Simulation summary

crystal; space group; case; method; result
Mo6GaSb; Pm-3; -; vdW-DF2; D(E) averaged from about 0.2 eV below to about 0.2 eV above E_F 0.524 states/eV per atom
PtPdGe; I-4m2; with the lattice vectors of PtNiGe; DFT (LDA); "D(E) averaged from about 0.2 eV below to about 0.2 eV above E_F 0.237 states/eV per atom; ⟨v_F⟩ 11.16 10⁵ m/s"
ScAgGe; P-62m; -; vdW-DF-C09; D(E) averaged from about 0.2 eV below to about 0.2 eV above E_F 0.184 states/eV per atom
Hf2ZrTi2N5; Cm; biaxially strained by +2.4% in the (010) plane, cell otherwise fixed; DFT (PBE); "D(E) averaged from about 0.2 eV below to about 0.2 eV above E_F 0.420 states/eV per atom; ⟨σ_∥⟩ (tension positive) 13.04 GPa"